Simulation summary

## TiC (Fm-3m), Ga migration by the vacancy mechanism, on C's site, paired with a vacancy of C
PBEsol on r²SCAN geometries results
remark: the same calculation in r2SCAN missed its lab check
extrinsic diffusion activation energy (fixed vacancy concentration): 2.59 eV

## NbAl3 (I4/mmm), D022 structure, in compression along [001], other stresses relaxed
r²SCAN results
volumetric strain (expansion positive) under 12% compressive strain: -6.4 %
volumetric strain (expansion positive) under 14% compressive strain: -6.5 %
volumetric strain (expansion positive) under 16% compressive strain: -6.3 %

## amorphous In-Ga oxide (In:Ga = 1:2), Ga atom (neighbours O at 1.80, 1.87 and 1.96 Å; nearest metal Ga at 2.86 Å; 4.01 Å from the defect) with the most spin in its sphere at an O vacancy holding one H (charge 0; as H on metal; the missing O was bonded to 2 In and 2 Ga; nearest metals Ga at 1.7 Å, Ga at 2.3 Å, In at 2.4 Å, In at 2.6 Å and Ga at 3.6 Å)
HSE06 on r²SCAN geometries results
remark: a learned potential made the glass; it may ionize in a larger cell; this form is never the stable one in HSE06
spin-up minus spin-down s-electron count in the atomic PAW sphere: 0.158 electrons
p contribution to the atom's net spin in its projector augmented-wave (PAW) sphere: 0.097 electrons
d-orbital spin population in the atom's PAW sphere: 0.010 electrons

## gaseous BF3(NCMe), name: (acetonitrile)trifluoroboron
binary-encounter-Bethe (BEB) theory on G0W0 levels//ωB97X-D3(BJ) results
remark: not checked against measurements
electron-impact TICS at 15 eV: 0.130 Å²
electron-impact TICS at 20 eV: 1.75 Å²
electron-impact TICS at 30 eV: 5.25 Å²
electron-impact TICS at 50 eV: 8.95 Å²
electron-impact TICS at 70 eV: 10.4 Å²
electron-impact TICS at 100 eV: 10.8 Å²

## α-alumina, C_{Al}-Ge_{Al}, charge -1, spin 1/2, about C3 symmetry, nucleus: O with 3 Al at 1.84 to 1.93 Å and 1 Ge at 1.89 Å, 1.89 Å from the atom with the most spin, mean of 3 alike
HSE results
remark: this charge is never the stable one
isotropic hyperfine interaction with the oxygen-17 nucleus: -81.7 MHz
¹⁷O anisotropic HFCC A_aniso (A∥ = A_iso + 2A_aniso): -17.2 MHz
¹⁷O quadrupole coupling constant: 1.94 MHz
EFG asymmetry parameter η: 0.38
atomic spin population (Voronoi partitioning): 0.100 electrons
site-projected net spin of s character (PAW sphere): 0.009 electrons

## ZrSiO4 (I41/amd), W on Zr's site
DD-RSH-CAM results
r_min(W–O), charge state q = -1: 2.09 Å
off-centre displacement of the W atom at charge -1: 0.36 Å
r_min(W–O), charge state q = -2: 2.05 Å
off-centre displacement of the W atom at charge -2: 0.36 Å

## an extra P atom in amorphous Ti47N33O20, relaxed from the largest voids, mean over sites
r²SCAN results
remark: not checked against measurements; a learned potential made the glass; the glass settled further at some sites
formation energy in the P-rich limit (bulk P reference): -0.25 eV

## bare Cu(111), reaction AlMe* → Al* + Me* (further dissociation; following AlMe3 → AlMe2* + Me* and then AlMe2* → AlMe* + Me*; the grafted Al is bonded to three Cu of the surface), 0.88 nm² cell
r²SCAN+rVV10 results
ΔZPE‡: -0.04 eV
ZPE(final state) − ZPE(initial state): -0.03 eV

## hafnium carbide (#225), Ge diffusion via vacancies, Hf-substitutional, in a pair with V_Hf, rich limits at Δμ_i = 0 or zero vacancy formation energy, whichever is reached first, without other compounds
r²SCAN results
remark: this method missed its lab check; diffusion in real samples may be far faster
activation energy of diffusion with equilibrium vacancies, Hf-rich: 11.32 eV
activation energy of diffusion with equilibrium vacancies, C-rich: 9.87 eV

## amorphous mixed oxide of indium, gallium and zinc in the atomic proportions 5:1:6, In atom (bonded to 6 O; to 5 O without the defect; 3.78 Å from the defect) at an O vacancy with one H 2.5 Å away (charge -1; as H on metal; the missing O was bonded to 3 In; the metals nearest to the vacant site are In at 1.9 Å, In at 2.2 Å, In at 2.4 Å, In at 2.5 Å and Ga at 3.6 Å)
r²SCAN results
remark: such values missed their lab check, which had only other elements; a learned potential made the glass; it may ionize in a larger cell; metals trap two of the electrons, and in HSE06 such forms are almost never as stable as charge +1; includes a lasting rearrangement of the glass
¹¹⁵In NMR quadrupolar coupling parameter C_Q: -125 MHz
EFG asymmetry parameter η: 0.86

## w-aluminum nitride, B_{Al}-Y_{Al}, most favourable atomic arrangement for each defect charge
HSE results
remark: not checked against measurements
(0/-1) charge transition level above the VBM at -1.5% hydrostatic volume change: 5.546 eV
(0/-1) charge transition level above the VBM at +1.5% hydrostatic volume change: 5.430 eV
ε(0/-1) − E_VBM for the lowest-energy orientation under [100] uniaxial stress at -1% strain: 5.523 eV
ε(0/-1) − E_VBM for the lowest-energy orientation under [100] uniaxial stress at +1% strain: 5.418 eV

## ordered Mg0.75Cd0.25Te (#215), Al_{i}, chemically ordered alloy
HSE results
remark: a lower state may be missing; a further charge may be stable; this method missed its lab check
highest stable charge state: 3 e
minimum stable charge state: -1 e

## amorphous Ga-Zn oxide (Ga:Zn = 1:1), O atom (bonded to 3 Ga and 1 Zn; 3.79 Å from the defect) at interstitial H (charge +1; as a hydroxyl; nearest metals Ga at 2.3 Å, Zn at 2.4 Å, Zn at 2.5 Å, Ga at 2.7 Å and Ga at 2.8 Å)
LAK on r²SCAN geometries results
remark: such values missed their lab check; a learned potential made the glass
NQCC C_Q for ¹⁷O: 2.67 MHz

## Ga-Zn-O in the amorphous phase (Ga:Zn at. ratio 2:1), O atom (bonded to 2 Ga and 1 Zn; 2.91 Å from the defect) at an O vacancy (charge 0; the missing O was bonded to 3 Ga; nearest metals Ga at 1.6 Å, Ga at 1.7 Å, Zn at 3.4 Å, Zn at 3.4 Å and Ga at 3.5 Å)
HSE06 on r²SCAN geometries results
remark: such values missed their lab check; a learned potential made the glass; includes a lasting rearrangement of the glass
NQCC C_Q for ¹⁷O: -4.92 MHz

## hydroxylated monoclinic HfO2(001), with 7.6 bridging OH per nm², N atom (bonded to 2 C and Hf, and to Hf of the surface; one of 2 alike) of intact adsorbed Hf(NMe2)4, coverage 0.95 per nm²
HSE06 ΔSCF on r²SCAN+rVV10 geometries results
remark: not checked against measurements; at best metastable, as a reacted form is lower
N 1s binding energy minus that of N bonded to 2 C and one Hf in Hf(NMe2)4 gas: -0.27 eV

## SiH3SiH2SiH2 on Si-terminated CoSi2(111) with 9.0 Cl atoms per nm² preadsorbed, periodic surface cell of 1.12 square nanometres
optB88-vdW//rev-vdW-DF2 results
remark: the same calculation in rev-vdW-DF2 missed its lab check on clean surfaces; the surface itself rearranges; the layer rearranges into a higher form than its reference, and a lower one may exist; a pose with a barely broken bond is lower; an adsorbed state may be short-lived; may include a further rebuilding of the surface; the clean surface was searched harder than the layer
change in adsorption energy relative to the clean surface (positive = weaker binding): 1.36 eV

## single free-standing layer of hexagonal BN, one impact of a neutral 50 eV Ar atom, incident along the normal, aimed at a point 0.1 Å from the highest B atom, on a line that passes 0.10 Å from B at the top and 1.38 Å from N at the top, slab at 0 K
r²SCAN+rVV10 on r²SCAN geometries results
remark: not checked against measurements; one trajectory, not a mean
net energy change of the relaxed slab plus any departed species at rest, relative to the pristine slab and the free projectile: 16.38 eV

## O_ad on RuAl(110) (mixed Al/Ru termination), least strongly bound atom of the O adlayer (5.3 nm⁻², 4 per cell), lowest-energy site, other adatoms remaining on the surface
rev-vdW-DF2 results
signed vertical distance of O above the clean slab's top atoms: 1.24 Å
O–Al nearest-neighbour distance: 1.81 Å
O–Ru nearest-neighbour distance: 2.15 Å
distance from O to its nearest O neighbor in the adlayer: 3.06 Å
Bader charge on O: -1.40 e

## zinc telluride (#216), interstitial sodium at the 30° Shockley partial with an tellurium core, b = (1/6)⟨112⟩, line along ⟨110⟩, gliding on (111), most stable core structure found, 17.3 Å of dislocation line per defect
r²SCAN results
shortest interatomic distance to Na at the core in charge state +1: 2.98 Å
net atomic charge of Na at the dislocation core from Löwdin population analysis, charge state +1: 0.58 e
core-centre distance of the minimum-energy site, charge +1: 2.8 Å
ΔV/V (Voronoi) of its most favorable site in the clean core (q = +1): 1.4 %

## IrAl (#221), Os diffusion via vacancies, begun from Os on an Al site and an Al vacancy, lowest pair configuration with Os relocated to an Ir site
PBEsol on r²SCAN geometries results
remark: the same calculation in r2SCAN missed its lab check; an upper bound
extrinsic diffusion activation energy (fixed vacancy concentration): 1.73 eV

## MgO (Fm-3m), F on O's site next to interstitial H, charge +1, spin 1/2, about C3v symmetry
r²SCAN on HSE06 geometries results
remark: this charge is never the stable one
integrated spin density summed over all F sites: 0.05 electrons
integrated spin density summed over all H sites: 0.50 electrons
integrated spin density summed over all Mg sites: 0.03 electrons
integrated spin density summed over all O sites: 0.42 electrons

## gas-phase protonolysis SiH2(CH3)(N(CH3)2) + H2 → SiH3N(CH3)2 + CH4
ωB97X-D3(BJ) results
length of the first reactant's silicon–carbon bond undergoing reaction: 1.87 Å
MBO of the reacting Si–C bond in reactant 1: 1.10
Hirshfeld charge of Si in the first reactant: 0.36 e
bond length r(H–H) for the reacting bond of reactant 2: 0.76 Å
order of the reacting hydrogen-hydrogen bond in the second reactant from Mayer analysis: 1.00

## cubic indium phosphide (#216), Be_{In}-N_{P}, charge +2, Cs symmetry, local vibrational mode: the 5th highest of 9 found about its light atoms
r²SCAN results
mode frequency (harmonic): 365 1/cm
harmonic wavenumber after ¹⁴N → ¹⁵N isotopic substitution at the defect N atom: 363 1/cm

## germanium dangling bond with two Si back-bonds and one Ge back-bond near the SiO2/Si0.5Ge0.5(001) interface, Si0.5Ge0.5 relaxed, 0.9 Å into the Si0.5Ge0.5 from interface 1, total charge 0, reaction: Ge-H + H2O → Ge-OH + H2
r²SCAN+rVV10 + transition-state theory with a kT/h prefactor results
remark: one path at one site in one model; not checked against measurements
common logarithm of the forward rate coefficient in s⁻¹, with zero-point correction, at 125 °C: -12.4
common logarithm of the forward rate coefficient in s⁻¹, with zero-point correction, at 400 °C: -1.8
common logarithm of the zero-point-corrected back-reaction rate in s⁻¹ at 125 °C: 3.1
common logarithm of the zero-point-corrected back-reaction rate in s⁻¹ at 400 °C: 7.4

## SiH2I2* ⟶ SiHI2* + H* on a 6.3 nm⁻² I-precovered, Si-terminated PtSi(011) surface (b < a < c), periodic surface cell of 1.58 square nanometres
rev-vdW-DF2 results
remark: this method missed its lab check on clean surfaces' barriers; the surface itself rearranges
forward activation barrier from the adsorbed reactant: 1.86 eV
E_a,rev (from separately adsorbed products): 1.14 eV

## bilayer of a-HfO2 on top of a-Al2O3, Al atom (bonded to 5 O at 1.81 to 2.00 Å; 2.7 Å from the defect's centre; 0.2 Å into the amorphous Al2O3 from the interface) at an O vacancy (charge +2; 0.5 Å into the amorphous HfO2 from the interface) in a stack
HSE06 ΔSCF results
remark: atoms' shifts narrowly missed their lab check; one small model of the interface; includes a wider rearrangement of the stack; atoms move off their sites; the frozen core made Al's shifts 12% off in test molecules
change in the same atom's Al 2p binding energy on introducing the defect: 0.20 eV

## bare (11-20) face of 4H-SiC, Si atom (bonded to 3 C and Cl) of intact adsorbed SiMe3Cl, coverage = 0.93/nm2
r²SCAN ΔSCF on r²SCAN+rVV10 geometries results
remark: its lab check passed, but had no case like this; at best metastable, as a reacted form is lower
Si 2p3/2 core-level shift excluding final-state screening, relative to the same line of the substrate: 0.70 eV

## bare W(110), band of the W-O stretch of O bonded to Mo and three W (mixed with the Mo-O stretch of O bonded to Mo and three W; the highest in wavenumber of 3 such; one mode per cell) at the reacting site after the step MoO2Cl* → MoO2* + Cl* (earlier: MoO2Cl2 dissociates at its bond to Cl), 1.1 nm² cell
GGA-PBEsol results
remark: such values missed their lab check in r2SCAN+rVV10; other bonds also changed, which the equation doesn't show; the product may have lower forms
harmonic normal-mode frequency: 519 1/cm

## ordered Hf0.5Zr0.5O2 (#7), N_{O}-Ta_{Hf}, +2 charge state, polar o-phase, Hf and Zr ordered on alternate (001) planes, O site with O–Hf = 2.04–2.13 Å (×2) and O–Zr = 2.17 Å (×1)
r²SCAN results
net Bader charge of one oxygen atom located 3.0 Å from the centre of the defect: -1.30 e
net Bader charge of one hafnium atom located 3.1 Å from the centre of the defect: 2.63 e
net Bader charge of one oxygen atom located 3.1 Å from the centre of the defect: -1.30 e
average Bader charge of 2 O atoms 3.4 Å from the defect center: -1.33 e
net Bader charge of one zirconium atom located 3.4 Å from the centre of the defect: 2.67 e
net Bader charge of one oxygen atom located 3.5 Å from the centre of the defect: -1.33 e

## OSG (SiCOH) with a Si-CH2-Si to Si-O-Si ratio of 1:3 (Si32C16O48H32 cell), reaction Si-C + H2S → Si-SH + H-C of one molecule with one Si-C bond, at one 1.9 Å Si–C linkage selected for a low-energy final state, target Si bonded to 1 O and 3 C, leaving C to 2 H and 2 Si, with Si–C–X angles of 108°, 109° and 117°
r²SCAN on r²SCAN+rVV10 geometries results
remark: the same calculation in r2SCAN+rVV10 missed its lab check on reaction energies; the glass is a bond-switching model
Δ_rE relative to the infinitely separated molecule and glass, negative if exoergic: -0.35 eV

## initially bare cubic TaN(100), then modified (N replaced by O: 7.8 per nm²), recoil ejection of O from the surface, PKA: outermost O with 2 O–Ta bonds to the surface, direction: outward normal, cell: 0.77 nm², temperature: 0 K
r²SCAN+rVV10 on r²SCAN geometries results
remark: not checked against measurements
energy to remove a neutral O atom to infinity without relaxation: 8.80 eV

## InGaZnO4 (space group R3m) doped with 1.4×10²¹ cm⁻³ As on 11.1% of the Zn sites, crystal with Ga and Zn in separate layers, ordered array of neutral dopants, lattice fixed at undoped r2SCAN, site symmetry 1, no SOC
r²SCAN results
remark: not checked against measurements; another form is close in energy, and other methods may prefer it
Fermi-surface band velocity as a fraction of the undoped band's, corrected for folding by the dopant superlattice: 0.94
Fermi-surface spectral weight of the unfolded band: 87 %
As band character at E_F: 1.6 %
percentage contribution of the replaced atom to the undoped band at the Fermi level: 0.8 %